DFT results

* Mn2MoS2Se4 in P3m1, no. 156: PBEsol+DMFT largest local d moment surviving at long times in the paramagnet 2.750 μ_B, largest instantaneous d-electron local moment 3.113 μ_B
* Sc6RuS2 in P-62m, no. 189: PBEsol+DMFT largest local d moment surviving at long times in the paramagnet 0.036 μ_B, largest instantaneous d-electron local moment 1.477 μ_B, ratio of the quasiparticle effective mass to the band mass 1.013